An In atom (bonded to 4 O; to 5 O without the defect; 2.59 Å from the defect) at an O vacancy (charge +2; the missing O was bonded to 2 In and 1 Ga; nearest metals In at 2.5 Å, In at 2.6 Å, Ga at 2.9 Å, Ga at 3.1 Å and In at 3.5 Å) in amorphous oxide of In and Ga in the atomic ratio 3:1 was studied in r2SCAN (remark: not checked against measurements; a learned potential made the glass; without the cell's charged background, about 0.2 eV higher per unit of positive charge; with the core hole its sign may differ), where its initial-state In 1s core-level shift (CLS) from the mean In binding energy in the defect-free film equals 0.24 eV and its initial-state ΔBE(In 1s) vs. the same atom without the defect equals 0.11 eV.
Within r2SCAN, the Σ67 (337)[1-10] symmetric tilt grain boundary in fcc Ag (remark: not checked against measurements; a lower structure may exist; the work of separation may be too high; may not be converged; may depend on the cell's size) is found to have a W_sep (work of separation) of 1.74 J m-2.
One H2 molecule in glassy SiO₂ (at the TS, bottleneck of one cell, ring = 6 Si + 6 O, d(bottleneck center–nearest atom) = 2.3 Å in the unperturbed host, guest–host d_min = 2.42 Å for H···O) was studied in r²SCAN+rVV10 (remark: a learned potential made the glass), where its molecular Bader charge equals 0.01 e, its intramolecular bond distance equals 0.739 Å, its largest shift in position of a host atom equals 0.24 Å and its glass strain energy equals 0.04 eV.
ZrSi in #63 (0.2 at.% Zr-rich) was studied in PBEsol + dilute-defect thermodynamics (remark: the same calculation in r2SCAN missed its lab check on diffusion in compounds; a lower path may exist), where its effective Arrhenius activation energy at 300 °C for interstitial diffusion of Zr along [010], defect formation included equals 7.58 eV.
Within ωB97X-D3(BJ), gaseous AlMe(NHMe)⁺ (singlet, cation of: methyl(methylamido)aluminium) is found to have a zero-point energy correction of 2.473 eV.
gaseous TeBr was studied in ωB97M-V//PBE0-D3(BJ) (remark: spin-orbit coupling is treated only roughly), where its spin multiplicity of the ground state equals 2.
Within r²SCAN on r²SCAN+rVV10 geometries, the reaction Si-O + HF → Si-F + H-O of one molecule with one Si-O bond in porous organosilicate glass (SiCOH) with two methyl groups to three Si (modelled as Si27C18O45H54) (at one 1.62 Å bond picked as typical, with the attacked Si bonded to 3 O and 1 C, and the leaving O to 2 Si at an angle of 141° to the bond) (remark: barely checked against measurements; the glass is a bond-switching model; probably about 0.2 eV too low, to judge by coupled cluster on molecules) is found to have a transition-state energy relative to the gas-phase molecule and pristine glass of 1.02 eV and an activation energy relative to the molecule's lowest-energy state next to the bond of 1.37 eV.
the reaction CH2CHCH* → C2H2* + CH2* on Ni-terminated δ-Ni2Si(100) (axes b < a < c) was studied in harmonic transition-state theory on r²SCAN+rVV10//rev-vdW-DF2 (remark: the same calculation in rev-vdW-DF2 missed its lab check on barriers; the surface itself rearranges), where its log10 k_fwd (s⁻¹) at 200 °C equals 1.0, its log10 k_fwd (s⁻¹) at 300 °C equals 3.0, its log10 k_fwd (s⁻¹) at 400 °C equals 4.5 and its log₁₀(k_−1/s⁻¹), reverse step, per site with θ = 1 for each reacting adsorbate, T = 300 °C equals 6.8.
the product complex (PC) for the ligand exchange RuF₅(g) + AlH(CH₃)₂(g) → RuHF₄(g) + Al(CH₃)₂F(g) (quartet state) was studied in ωB97X-V, where its aluminum–fluorine distance for the bond that the reaction forms equals 1.66 Å and its Mayer bond order of the new Al–F bond made by the reaction equals 1.09.
Within r2SCAN, interstitial Li in amorphous Si₃N₄ (charge state q = +1, lowest-energy site per supercell, averaged over supercells) (remark: this method missed its lab check; a learned potential made the glass; the guest binds to a flaw of the glass in some cells) is found to have a first-neighbour distance of the Li atom of 1.93 Å.
CH₃CO(a) → CH₃(a) + CO(a) on the molybdenum (111) surface was studied in rev-vdW-DF2 (remark: this method missed its lab check), where its activation energy from the adsorbed reactant equals 0.68 eV.
Within scalar-relativistic MP2, the Sc–Os pair (neutral atoms, isolated) (lowest-lying state found, measured from the free-atom dissociation limit) (remark: not checked against measurements; lacks spin-orbit coupling, which matters here; far from CCSD(T), as second order isn't enough) is found to have an interaction potential at an internuclear distance of 1.3 Å of 22.26 eV, an interaction potential at an internuclear distance of 1.4 Å of 9.844 eV, an interaction potential at an internuclear distance of 1.5 Å of 2.413 eV, an interaction potential at an internuclear distance of 1.6 Å of -1.813 eV and an interaction potential at an internuclear distance of 1.8 Å of -4.769 eV.